(101) surface of α-cristobalite SiO$_{2}$ with 4.9 Q³ silanols/nm², band of the bend of OH bonded to Si (mixed with the Si-O stretch of OH bonded to Si; motion of the slab's own bonds; the 3rd highest in wavenumber of 3 such; 2 modes per cell) at the reacting site before the step Hf-O-H* + ZrCl4 → Hf-O-ZrCl3* + HCl (earlier: HfCl4 binds at O-H and loses Cl as HCl, then H2O replaces the grafted group's Cl with OH, releasing HCl (three times)), 1.6 nm² cell; rev-vdW-DF2 (remark: such values missed their lab check in r2SCAN+rVV10); intensity-weighted centroid of the harmonic frequencies: 867 cm⁻¹
V_O close to the interface of SiO$_{2}$ with unstrained Si$_{0.75}$Ge$_{0.25}$(001), 0.0 Å into the amorphous SiO2 from interface 1, at a site bonded to 2 Si, Fermi level at the VBM of Si0.75Ge0.25, against O2 molecules; HSE06 (remark: one site in one model; not checked against measurements); E$_{form}$(q = 0): 4.50 eV
Ru$_{2}$Al$_{3}$ (space group I4/mmm, No. 139), B$_{\mathrm{i}}$ migration; r²SCAN+rVV10 on rescaled r²SCAN geometries (remark: not checked against measurements); 3D migration energy barrier E$_{m}$ without zero-point correction: 2.25 eV; 3D diffusion barrier with r2SCAN zero-point correction: 2.23 eV
zinc-blende ZnS, Al$_{\mathrm{i}}$; r²SCAN with HSE06 band edges (remark: a lower state may be missing; the guest may have taken a host atom's site); zero-phonon energy for hole capture at a centre of charge +1: 1.74 eV; lattice reorganization energy λ (h⁺ capture, initial q = +1): 0.61 eV; avg. phonon energy (h⁺ capture at q = +1): 40 meV; Huang–Rhys factor S (lower bound, hole capture, q = +1): 15.1; classical barrier ΔE$_{b}$ for non-radiative hole capture in the +1 charge state: 0.52 eV; emission FWHM at 300 K for hole capture in charge state +1: 0.46 eV
Si2N2O, recoiling N atom, sinoite structure, axes c < b < a, bonded to 3 Si, 200-atom cell at 0 K, kicked along [0.24 -0.08 -1], 35° from pointing at a bonded neighbour, on a line that passes 1.0 Å from the Si atom 1.4 Å ahead, one trajectory after a recoil of 20.6 eV; r2SCAN (remark: not checked against measurements); stored energy E$_{stored}$ of the displacement damage after structural relaxation: 2.23 eV
CH$_{3}$CCH$_{2}$(ads) → CH$_{2}$CCH$_{2}$(ads) + H(ads) on Al/Cu-terminated η2-CuAl(001) in the b < c < a axis setting; r²SCAN+rVV10//rev-vdW-DF2 (remark: not checked against measurements); energy change of the surface reaction, each species adsorbed on its own: -0.28 eV
aqueous cleavage of the Ge-Si bond of Ge(OH)-Si at a corner of a ten-atom cage cut from silicon and capped with H, as on a (111) face, with Si elsewhere (a cluster model of SiGe) by OH⁻, 3 further explicit waters, etchant at 1 mol/L, associative path; ωB97M-V/SMD//B3LYP-D4 (remark: this method missed its lab check); E$_{el}$(reactant complex) − E$_{el}$(separated reactants): -56.6 kJ/mol; electronic energy change from the separated reactants to the first transition state (forming the Ge-O bond): -9.8 kJ/mol; electronic energy ΔE of the first intermediate (an adduct) with the separated reactants as zero: -15.2 kJ/mol; INT2 electronic energy relative to infinitely separated reactants (bond broken, new substituent on the central atom): -0.1 kJ/mol; third-step (H transfer) transition-state electronic energy relative to the reactants at infinite separation: 46.2 kJ/mol; E$_{elec}$(PC) rel. to isolated reactants: -40.5 kJ/mol
fluorine incorporated in place of oxygen in an amorphous Ga-Zn-O network (Ga-to-Zn ratio of 1 to 1), mean over sites; HISS (remark: a learned potential made the glass; not checked against measurements); O vacancy filling energy relative to ½F$_{2}$ (q = 0 empty, q = +1 filled, E$_{F}$ at the CBM, negative if exothermic): -3.89 eV; O vacancy filling energy relative to ½F$_{2}$ (q = +2 empty, q = +1 filled, E$_{F}$ at the CBM, negative if exothermic): -5.81 eV
180° domain wall on (010) in polar orthorhombic (Pca21) HfO$_{2}$, with the tetragonal pattern reversed and the polar layers in register, which is locally Pbca, strained across the polar axis by 0% along a and -1.5% along b; r²SCAN+rVV10 (remark: not checked against measurements); E$_{b}$ for whole-wall migration by one step, oxygen staying within its cation tetrahedron: 625.0 mJ/m²; lattice depinning field of a rigid domain wall at 0 K for the path keeping oxygen in its cation tetrahedron: 37 MV/cm; change of P across the DW, with O remaining inside its cation tetrahedron: 113.0 μC/cm²
bare Ag(111), ordered monolayer of the thiol C11H24OS (R-SH → RS* + ½ H2, R = 11-hydroxyundecyl), 3.97 molecules per nm², 2 per cell; r²SCAN+rVV10 on rev-vdW-DF2 geometries (remark: not checked against measurements; without the metal adatoms that real thiolates bind); grafting energy per molecule from the vapour onto the ungrafted surface (favourable when negative): -1.84 eV
gas-phase dissociative electron attachment e⁻ + SbCl3(NHMe2) → SbCl2(NHMe2)⁻ + Cl; ωB97M-V//ωB97X-D3(BJ) (remark: not checked against measurements); thermochemical threshold at 0 K: 1.57 eV
reaction RhCp(CO)2* → Rh(CO)2* + (Cp)* on Rh(111) precovered with 7.6 CO per nm², 1.57 nm² cell; optB88-vdW//rev-vdW-DF2 (remark: the same calculation in rev-vdW-DF2 missed its lab check on clean surfaces' barriers; DFT didn't follow the whole path; the clean surface's value is doubtful; it binds differently on the clean surface); ΔE$_{TS}$ relative to the clean surface (gas-phase reference for both): 1.44 eV
silyl-transfer reaction HfF$_{4}$ + SiHCl$_{3}$ → Hf(SiCl$_{3}$)F$_{3}$ + HF in the gas phase; transition-state theory with Eckart tunneling on ωB97M-V//ωB97X-D3(BJ) (remark: not checked against measurements); log10 of the per-collision reaction probability at 100 °C in the high-pressure limit: -32.3; log10 of the per-collision reaction probability at 200 °C in the high-pressure limit: -26.5; log10 of the per-collision reaction probability at 300 °C in the high-pressure limit: -22.7; log10 of the per-collision reaction probability at 400 °C in the high-pressure limit: -20.0
P21/c monoclinic phase of Hf$_{0.5}$Zr$_{0.5}$O$_{2}$ with Ho dopants at 18.8% of cation sites and charge-neutralizing O vacancies at 4.69% of sites, stress-free, one quasi-random Hf13Zr13Ho6O61 cell; HSE06 (remark: not checked against measurements); average ion-clamped dielectric constant ε$_{∞}$: 4.20
the reaction Si2Cl6* → 2 SiCl3* on Si-terminated Mo3Si(110) precovered with 3.0 CO per nm², 1.35 nm² cell; rev-vdW-DF2 (remark: this method missed its lab check on clean surfaces' barriers; DFT didn't follow the whole path; it binds differently on the clean surface; the clean surface's value is doubtful); ΔE$_{TS}$ relative to the clean surface (gas-phase reference for both): 0.44 eV
surface reaction Ti(CH$_{3}$)Cl$_{3}$* + Al* → Ti(CH$_{3}$)Cl$_{2}$* + AlCl* on the Al-terminated Al$_{3}$Ti(110) surface; harmonic transition-state theory on r²SCAN+rVV10//rev-vdW-DF2 (remark: the same calculation in rev-vdW-DF2 missed its lab check on barriers; may include the slab's own magnetism); log10 of the backward rate constant in site⁻¹ s⁻¹ at 300 °C and unit coverages: 4.5